Simulation summary

With DFT-r2SCAN, we obtain for tetragonal K2BrCl (P4/nmm, #129) (2/2 superlattice) a low-frequency dielectric constant of 5.

With DFT-PBEsol, we obtain for cubic LiLuPdGe (F-43m, #216) (remark: doubtful) a low-frequency dielectric constant of 27.

Calculations on monoclinic Cu2AlGaO4 (P2/m, #10) (1/1 superlattice) with DFT-PBEsol yield a low-frequency dielectric constant of 10.

With DFT-PBEsol, we obtain for CuCNSe (R3m) a low-frequency dielectric constant of 6.